DFT results

At the PBEsol on HSE06 geometries level, a pair made of a substitutional gold impurity and an interstitial fluorine atom in diamond cubic elemental silicon (charge -1, spin 1/2, about Cs symmetry, nucleus: Si with 3 Si at 2.31 to 2.33 Å and 1 Au at 2.34 Å, 4.03 Å from the atom with the most spin, mean of 2 alike) (remark: a mean over unlike nuclei or directions; sensitive to the k-mesh; the isotropic part lacks core polarization) shows an isotropic ²⁹Si hyperfine parameter A_iso of -4.39 MHz and an A_dip(²⁹Si) (A∥ = A_iso + 2A_dip) of -4.55 MHz.